First-principles data

Within r2SCAN meta-GGA, Zn₁₂Lu in I4/mmm is found to have a mean imaginary part of the interband dielectric function from 800 to 2500 nm of 47.
Within r2SCAN meta-GGA, Ti4CuInC2 in P-6m2 is found to have a mean imaginary part of the interband dielectric function from 800 to 2500 nm of 31.
Within r2SCAN meta-GGA, YSc2AgO in P4/mmm is found to have a mean imaginary part of the interband dielectric function from 800 to 2500 nm of 24.
Within r2SCAN meta-GGA, Ag9Au2Sb in P4/mmm is found to have a mean imaginary part of the interband dielectric function from 800 to 2500 nm of 40.